The (111) surface of rock-salt germanium telluride (top layer half a layer of Ge, then Te, from the bulk band edges) was studied in r2SCAN+rVV10, where its ionization energy equals 4.40 eV.

Within hybrid DFT (HSE06), a vacancy of B next to interstitial H in cubic BAs (space group F-43m) (remark: shallow levels aren't counted) is found to have a highest charge state in which the defect is stable of 0 e and a most negative stable charge state of -2 e.

Within DFT (r2SCAN), the (100) surface of AlBa2O5Y (space group P2_1/c) (top layer O, then Ba, from the bulk band edges) is found to have an EA of 1.51 eV.

Within DFT (r2SCAN), the (111) surface of MnRu (space group Pm-3m) (top layer Mn, then Ru) is found to have an electron work function of 3.91 eV.